First-principles data

Within r²SCAN+rVV10, SnGeSe₂ (Pm, #6) is found to have a volume of 25.6 Å³ per atom.

Within r2SCAN, VNiO₄ (Cmcm, #63) is found to have a volume of 11.0 Å³ per atom.